First-principles data

1. KLi₂(OH)₃ in P2₁/m, no. 11: r2SCAN+rVV10 shifted to the HSE06 gap photon energy at which the direct absorption coefficient reaches 1 μm⁻¹ 6.68 eV, calculated absorption onset relative to the band gap 0.05 eV, photon energy at which the direct absorption coefficient reaches 10 μm⁻¹ 7.38 eV, α_dir(589 nm) 0.00 per μm, theoretical maximum power conversion efficiency of a 0.5 μm thick solar cell from direct absorption 0.0 %